First-principles data

| compound | symmetry | case | functional | remark | result |
|---|---|---|---|---|---|
| amorphous InGaZnO_x (In/Ga/Zn molar ratio 5/1/3) | - | O atom (bonded to 3 In and 1 Ga; to 2 In, 1 Ga and 1 Zn without the defect; 2.74 Å from the defect) at interstitial H (charge -1; as a hydroxyl; nearest metals Zn at 2.6 Å, In at 2.6 Å, Ga at 2.6 Å, Zn at 2.6 Å and Ga at 2.7 Å) | LAK on r2SCAN geometries | such values missed their lab check; a learned potential made the glass; it may ionize in a larger cell; metals trap two of the electrons, and in HSE06 such forms are almost never as stable as charge +1; includes a lasting rearrangement of the glass | ¹⁷O quadrupolar coupling constant C_Q 3.88 MHz |
| rutile SnO2 | P42/mnm | Au on Sn's site, net spin 1 μB at charge 0 and 2 μB at charge -1 | r2SCAN + one-dimensional multiphonon theory with HSE06 coupling | the spin is unsure; one charge would lose its carrier to a band; from an extrapolated curve; other routes probably dominate; depends on where the coupling is taken; such values missed their lab check badly, and real capture can be far faster | σ$_{p}$ (direct multiphonon, 300 K, q = -1) 2.2e-21 cm² |
| zinc-blende AlP | F-43m | interstitial F, charge -1, no free-carrier scattering | r2SCAN + T-matrix and Boltzmann transport | this method missed its lab check on dopants that give free carriers; the defect's scattering is probably a little low; rough, as an atom is too loosely held to be harmonic | lattice thermal conductivity at 300 K for a defect concentration of 1 × 10¹⁷ cm⁻³ 105 W/m·K; lattice thermal conductivity at 300 K for a defect concentration of 1 × 10¹⁸ cm⁻³ 103 W/m·K; lattice thermal conductivity at 300 K for a defect concentration of 1 × 10¹⁹ cm⁻³ 88.1 W/m·K; 300 K lattice thermal conductivity at a defect density of 1E20 cm-3 45.9 W/m·K; κ$_{L}$ at 300 K with 1 × 10²¹ defects/cm³ 16.2 W/m·K |
| C at the (3 -4 0)/(2 -11 10) Σ75 asymmetric GB (52.2°) of fcc Ir | - | lowest-energy configuration found, 5.41 solute atoms/nm² | PBEsol + SOC + Landauer transport | the same calculation in r2SCAN missed its lab check on pure metals' clean boundaries; the solute changed the boundary's structure | increase in resistance-area product over the clean boundary 0.117 fΩ m²; resistance–area product (RA) 0.729 fΩ m²; mean probability of electron backscattering into the (3 -4 0) grain for incidence from that grain 58.8 %; mean probability of electron backscattering into the (2 -11 10) grain for incidence from that grain 58.2 %; area-normalised Landauer conductance, G/A 0.8028 ×10¹⁵ S/m² |
| a stack of MoSe2, MoSe2 and WSe2 (bottom to top) in AbA BaB CbC stacking | - | sites lettered from the bottom, anions in capitals, strained to a common lattice | optB86b-vdW | not checked against measurements; sensitive to the choice of valence shells | binding energy per pair of adjacent layers 25.14 meV/Å^2 |
| SrZrO$_{3}$ (perovskite, 8 f.u. cell, 1 In in place of Zr, 1 F in place of O) | - | lowest-energy config. found, stress = 0, SG P1, pseudocubic a ≤ b ≤ c | PBEsol | not checked against measurements | cell parameter a 4.093 Å; cell length b 4.093 Å; cell parameter along the c axis 4.104 Å; volume per formula unit 68.74 Å³; average cation–anion–cation bond angle between linked octahedra 154.3 °; largest departure of a unit-cell angle from 90° 0.6 ° |
| amorphous InGaZnO_x (In/Ga/Zn molar ratio 2/1/3) | - | H atom (neighbours Zn at 1.62 Å (which has 3 O), In at 1.84 Å (4 O); nearest O at 2.44 and 2.70 Å) at an O vacancy with one H 2.9 Å away (charge 0; as H on metal; the missing O was bonded to 3 In; the metals nearest to the vacant site are In at 2.1 Å, In at 2.5 Å, In at 2.6 Å, Ga at 2.7 Å and Ga at 3.1 Å) | r2SCAN | a learned potential made the glass; the structure isn't a minimum in HSE06; it may ionize in a larger cell; this form is never the stable one in HSE06 | s-projected atomic spin population (PAW sphere) 0.009 electrons |
| Ge(111) with a single hydrogen atom chemisorbed on each first-layer germanium atom | - | etch step (*Ge)Si(OH)3 + HCl(g) → *GeH + SiCl(OH)3(g) (HCl breaking the last Si-Ge back bond), in-plane cell area of 1.25 nm² | HSE06-D3(BJ)//r2SCAN+rVV10 with a ωB97M-V cluster correction | not checked against measurements | pre-reaction adsorption energy (negative = favorable) -0.35 eV; overall reaction energy (isolated reactants to isolated products) -0.56 eV; reaction energy ΔE$_{r}$ (free reactants to adsorbed products, desorption excluded) -0.90 eV; energy required to desorb the volatile reaction product 0.34 eV |
| gallium nitride GaN | - | defect pair of Ga-site Mn and N-site As, charge -1, spin 5/2, about C3v symmetry, nucleus: Mn with 3 N at 2.05 Å and 1 As at 2.35 Å, part of the defect and with the most spin | r2SCAN on HSE06 geometries | not checked against measurements | C$_{Q}$(⁵⁵Mn) 37.9 MHz |
| β-Si$_{3}$N$_{4}$ (0001) face with 6.0 NH$_{2}$/nm² plus 6.0 NH/nm², after 4.0/nm² of the NH$_{2}$ were swapped for Cl | - | one impact of a neutral 25 eV Ar atom, along the normal, aimed 0.1 Å from the highest Si atom, closest distance of the line 0.53 Å to H 0.8 Å above the top and 0.93 Å to N at the top, with the slab at 0 K, depths taken from the host's highest atom, positive beneath, negative above | r2SCAN molecular dynamics | the total energy wasn't well conserved; one trajectory, not a mean | rise in potential energy 35 fs into the simulation 7.02 eV; rise in potential energy 46.2 fs into the simulation 14.90 eV; rise in potential energy 92.8 fs into the simulation 12.18 eV; rise in potential energy 107.6 fs into the simulation 9.99 eV; rise in potential energy 120.8 fs into the simulation 8.48 eV; rise in potential energy 146.6 fs into the simulation 8.59 eV |
| single O adatom on clean NiAl(110) | - | - | r2SCAN+rVV10 | - | nearest-neighbor Al distance at the saddle point of the minimum-barrier hop 1.73 Å; elevation above the unadsorbed surface's outermost atom at the activated state of the easiest hop 1.10 Å; q$_{Bader}$ at the saddle point of the easiest hop -1.35 e; abs(μ$_{spin}$) on the adatom (Hirshfeld, easiest-hop saddle) 0.00 μB |
| step H$_{2}$* + F* → HF* + H* on Rh(111) with a preadsorbed F coverage of 11.9 nm⁻² | - | A = 1.01 nm² | harmonic transition-state theory on optB88-vdW//rev-vdW-DF2 | the same calculation in rev-vdW-DF2 missed its lab check on clean surfaces' barriers; an adsorbed state may be short-lived | log₁₀(k_−1/s⁻¹), reverse step, per site with θ = 1 for each reacting adsorbate, T = 300 °C -2.6 |
| orthorhombic hafnium oxide HfO$_{2}$ | Pca2$_{1}$ | defect pair of O-site F and O-site F, charge +1, spin 1/2, on the O site with 3 Hf at a mean 2.10 Å and the O site with 3 Hf at a mean 2.10 Å, about C1 symmetry, nucleus: Hf with 7 O at 2.07 to 2.25 Å, 3.18 Å from the atom with the most spin | HSE06 | this charge is never the stable one; the electron may be partly the host's own | net spin within the atom's Voronoi cell 0.213 electrons; s-projected spin magnetization within the atom's PAW sphere 0.001 electrons; spin-up minus spin-down p occupation in the atom's PAW sphere 0.004 electrons; N$_{d}$↑ − N$_{d}$↓ in the atom's PAW sphere 0.168 electrons |
| gas-phase protolysis Ir(acac)(CO)2 + (CH3)2NNH2 → Ir(CH3N(CH3)NH)(CO)2 + Hacac | - | Hacac: acetylacetone (enol), acac: acetylacetonate | transition-state theory with Eckart tunneling on r2SCAN-D4//ωB97X-D3(BJ) | the same calculation in ωB97M-V missed its lab check on rates | log10 of the bimolecular rate constant in cm³/(molecule·s) at 100 °C (high-pressure limit) -23.7; log10 of the bimolecular rate constant in cm³/(molecule·s) at 200 °C (high-pressure limit) -22.0; log10 of the bimolecular rate constant in cm³/(molecule·s) at 300 °C (high-pressure limit) -20.9; log10 of the bimolecular rate constant in cm³/(molecule·s) at 400 °C (high-pressure limit) -20.1 |
| Si$_{3}$H$_{8}$* → SiH$_{3}$SiH$_{2}$* + SiH$_{3}$* on Si-terminated NbSi$_{2}$(10-12) with 13.7 preadsorbed Si atoms/nm² | - | A = 1.53 nm² | rev-vdW-DF2 | not checked against measurements; the layer has a lower arrangement that the search missed | Δ$_{r}$E for separately adsorbed species -1.04 eV |
| O vacancy near the a-Al$_{2}$O$_{3}$/c-In$_{2}$O$_{3}$(001) (bixbyite) interface | - | 0.0 Å into the amorphous Al2O3 from interface 2, at a site bonded to 2 Al + 2 In, Fermi level at the VBM of bixbyite In2O3, against O2 molecules | HSE06 | one site in one model; a nearby site is lower; a lower state of another sort isn't counted; not checked against measurements | formation energy for a defect charge of +1 2.28 eV |
| trigonal tantalum nitride Ta$_{2}$N | P-31m | interstitial Sb | r2SCAN | not checked against measurements | dissolution energy of Sb, referenced to bulk Sb 9.03 eV |
| fourth transition state in the aqueous cleavage of the Si-N bond of Si(OSiH3)2(NH2)-NHSiH3 (a cluster model of silicon oxynitride) by HF2⁻ with NH4⁺ | - | 3 further explicit waters, etchant at 1 mol/L, its parts already together, associative path; at this point: Si-N breaks | B3LYP-D4/C-PCM | - | interatomic distance r(Si-N) for the bond to the departing group 3.021 Å; imaginary frequency magnitude 69 cm⁻¹ |
| H_i in a-In-Ta-O (In:Ta = 5:1) | - | - | HISS | a learned potential made the glass; not checked against measurements; single trapped electrons weren't searched, and may be lower in hybrids; some of its traps are shallow in r2SCAN, and may ionise in a larger cell | standard deviation of the (+1/-1) charge transition level over sites 0.28 eV; σ of ε(+1/-1) over sites, after any downhill hop at each charge 0.26 eV |
| cubic calcium oxide CaO(110) | Fm-3m | 15.2 Å slab model cleaved across an interlayer gap of 1.69 Å, relaxed with (1×1) periodicity, each face ending in Ca and O, O atom 1.51 Å deeper than the atom nearest the vacuum | r2SCAN | - | outward displacement from the ideal bulk position 0.07 Å; magnitude of the lateral shift from the unrelaxed bulk position 0.00 Å; Bader effective charge Q -1.49 e; shortest oxygen-calcium distance 2.266 Å |
| amorphous In-Ga oxide (In:Ga = 1:2) | - | Ga atom (neighbours O at 1.78, 1.79, 1.83 and 1.93 Å; nearest metal In at 3.02 Å; 2.43 Å from the defect) at interstitial H (charge +1; as a hydroxyl; nearest metals Ga at 2.2 Å, Ga at 2.4 Å, Ga at 2.7 Å, Ga at 2.7 Å and Ga at 2.8 Å) | HSE06 ΔSCF on r2SCAN geometries | not checked against measurements; a learned potential made the glass; includes a lasting rearrangement of the glass; without the cell's charged background, about 0.2 eV higher per unit of positive charge | ΔBE(Ga 2p) relative to the Ga mean in the defect-free film 0.04 eV |
| SiO$_{2}$(101) (α-cristobalite, 4.9 single silanols/nm²) | - | band of the rock of CH3 bonded to Si (mixed with the antisymmetric Si-C stretch of CH3 bonded to Si; the 2nd highest in wavenumber of 3 such; 2 modes per cell) at the reacting site before the step O-SiMe3* + InMe3 → O-InMe2* + SiMe4 (earlier: SiMe3(NMe2) binds at O-H and loses NMe2 as HNMe2), simulation cell of 1.6 nm² | PBEsol | not checked against measurements; rough, from few k-points | infrared intensity per cell, sum of the two in-plane polarizations 97 km/mol |
| α-AlF$_{3}$ | R-3c | Al-site Bi | HSE06 | - | full width at half maximum of the emission band at 300 K for electron capture at charge +1 0.90 eV |
| monoclinic O$_{2}$Zr | P2$_{1}$/c | defect pair of Zr-site Ti and O-site N, charge +2, spin 1/2, on the O site with 3 Zr at a mean 2.09 Å, about C1 symmetry, nucleus: O with 1 Ti at 1.94 Å and 2 Zr at 2.14 to 2.23 Å, 2.47 Å from the atom with the most spin | HSE06 | - | smallest-magnitude principal value of the ¹⁷O hyperfine tensor -3.02 MHz; ¹⁷O A-tensor eigenvalue of intermediate magnitude -3.51 MHz; largest-magnitude principal value of the ¹⁷O hyperfine tensor -29.7 MHz; core correction A$_{1c}$ to the ¹⁷O Fermi-contact hyperfine coupling 7.47 MHz |